Crystal; Theory; Voltage at breakdown [V]; Electron drift velocity under breakdown conditions [10⁷ cm/s]; Threshold energy for hole-initiated impact ionization [eV]
10 µm thick 3C-C layer with a doping concentration of 8 × 10¹⁵ cm⁻³; VASP (PBE); 1530; 1.65; 6.28